{"compound": "BaLa2Ni9", "space_group": "R-3m", "method": "DFT (r2SCAN)", "quadrupole coupling size (La) [MHz]": 7.22, "highest NQR line (La) [MHz]": 1.55}
{"compound": "Ni2AuAl2", "space_group": "P4/mbm", "method": "DFT (r2SCAN)", "quadrupole coupling size (Al) [MHz]": 9.25, "highest NQR line (Al) [MHz]": 2.59}
{"compound": "RbNaCu₂F₆", "space_group": "#47", "method": "r²SCAN+U", "quadrupole coupling size (Na) [MHz]": 1.85, "highest NQR line (Na) [MHz]": 0.991, "field gradient Vzz (Cu) [×10²¹ V/m²]": -27.9, "field gradient's asymmetry (Cu)": 0.57, "quadrupole coupling size (Cu) [MHz]": 148, "highest NQR line (Cu) [MHz]": 78.1}
{"compound": "LuAuGe", "space_group": "#186", "method": "DFT (r2SCAN)", "quadrupole coupling size (Ge) [MHz]": 23.1, "highest NQR line (Ge) [MHz]": 3.85}
{"compound": "La₂BiTe", "space_group": "#166", "method": "r²SCAN+rVV10", "quadrupole coupling size (Bi) [MHz]": 33.6, "highest NQR line (Bi) [MHz]": 5.60, "field gradient Vzz (Te) [×10²¹ V/m²]": -2.20, "field gradient's asymmetry (Te)": 0.00}
{"compound": "K2SrGeCl6", "space_group": "R3", "method": "r²SCAN+rVV10", "quadrupole coupling size (Ge) [MHz]": 0.999, "highest NQR line (Ge) [MHz]": 0.166}
{"compound": "HoZnAsO", "space_group": "#129", "method": "DFT (r2SCAN)", "quadrupole coupling size (As) [MHz]": 18.9, "highest NQR line (As) [MHz]": 9.46, "field gradient Vzz (O) [×10²¹ V/m²]": 0.44, "field gradient's asymmetry (O)": 0.00, "quadrupole coupling size (O) [MHz]": 0.271, "highest NQR line (O) [MHz]": 0.081}
{"compound": "Zr₃Zn₂Al", "space_group": "#123", "method": "DFT (r2SCAN)", "quadrupole coupling size (Al) [MHz]": 8.43, "highest NQR line (Al) [MHz]": 2.53}
{"compound": "SrPdAgGa₂", "space_group": "#119", "method": "DFT (r2SCAN)", "quadrupole coupling size (Pd) [MHz]": 86.5, "highest NQR line (Pd) [MHz]": 25.9, "field gradient Vzz (Ag) [×10²¹ V/m²]": 5.32, "field gradient's asymmetry (Ag)": 0.00, "field gradient Vzz (Ga) [×10²¹ V/m²]": 1.28, "field gradient's asymmetry (Ga)": 0.51}
{"compound": "GeNbS₂", "space_group": "#194", "method": "DFT (r2SCAN)", "quadrupole coupling size (Nb) [MHz]": 34.4, "highest NQR line (Nb) [MHz]": 5.74, "field gradient Vzz (S) [×10²¹ V/m²]": 2.19, "field gradient's asymmetry (S)": 0.00, "quadrupole coupling size (S) [MHz]": 3.67, "highest NQR line (S) [MHz]": 1.84}
{"compound": "CaGa2SnO6", "space_group": "R-3", "method": "DFT (r2SCAN)", "quadrupole coupling size (Ga) [MHz]": 20.6, "highest NQR line (Ga) [MHz]": 10.3, "field gradient Vzz (Sn) [×10²¹ V/m²]": 7.19, "field gradient's asymmetry (Sn)": 0.00, "field gradient Vzz (O) [×10²¹ V/m²]": -3.96, "field gradient's asymmetry (O)": 0.48}
{"compound": "Ba₂ScPt₄Sn₃", "space_group": "#115", "method": "DFT (r2SCAN)", "quadrupole coupling size (Sc) [MHz]": 20.4, "highest NQR line (Sc) [MHz]": 4.36}
{"compound": "LaMg₈Ni₄", "space_group": "#139", "method": "DFT (r2SCAN)", "quadrupole coupling size (Ni) [MHz]": 12.3, "highest NQR line (Ni) [MHz]": 6.50}
{"compound": "NaAg₂SbCl₆", "space_group": "#146", "method": "r²SCAN+rVV10", "quadrupole coupling size (Sb) [MHz]": 9.62, "highest NQR line (Sb) [MHz]": 2.89}
{"compound": "NaLuS₂", "space_group": "#166", "method": "DFT (r2SCAN)", "quadrupole coupling size (Lu) [MHz]": 217, "highest NQR line (Lu) [MHz]": 46.5, "field gradient Vzz (S) [×10²¹ V/m²]": -0.11, "field gradient's asymmetry (S)": 0.00, "quadrupole coupling size (S) [MHz]": 0.184, "highest NQR line (S) [MHz]": 0.092}
{"compound": "BaPd₅In₂", "space_group": "#71", "method": "DFT (r2SCAN)", "quadrupole coupling size (In) [MHz]": 147, "highest NQR line (In) [MHz]": 24.2}